calcium manganese sulfide Ca2MnS3 (space group P-3m1); r²SCAN+SOC (remark: not the ground state); magnetic moment per atom: 0.83 μ_B/atom
potassium nickel gallium fluoride KNiGaF6 (space group P312), spin spiral, turn angle 120°; HSEsol; magnetic moment per atom: 0.00 μ_B/atom
intermetallic FePt2Zn (space group Pmmm), ferromagnetic alignment; GGA-PBEsol; magnetic moment per atom: 0.89 μ_B/atom
intermetallic In2CoNi9 (space group P4/mmm); r²SCAN; magnetic moment per atom: 0.53 μ_B/atom
VMnCo4Ga2 (space group R-3m), +1.5% biaxial strain in the (0001) plane; GGA-PBEsol; magnetic moment per atom: 0.75 μ_B/atom
intermetallic CoCu3 (space group Cmcm), spin spiral, turn angle 90°; LDA; magnetic moment per atom: 0.00 μ_B/atom
NiPd2Fe (space group P4/mmm); WC; magnetic moment per atom: 1.13 μ_B/atom
intermetallic CoPt2Pd (space group P4/mmm); r²SCAN; magnetic moment per atom: 0.77 μ_B/atom
intermetallic WCo5 (space group Cmmm); vdW-DF-cx; magnetic moment per atom: 0.72 μ_B/atom
VReSe2Te2 (space group P-6m2), using the MoReSe2Te2 cell parameters; r²SCAN; magnetic moment per atom: 0.27 μ_B/atom
intermetallic WRu (space group Pm-3m), using the TiRu cell parameters; mBEEF; magnetic moment per atom: 0.44 μ_B/atom
chromium(II) sulfide (CrS) (space group P6_3/mmc), (0001) biaxial strain, ε = -1.2%; GGA-PBEsol; magnetic moment per atom: 0.00 μ_B/atom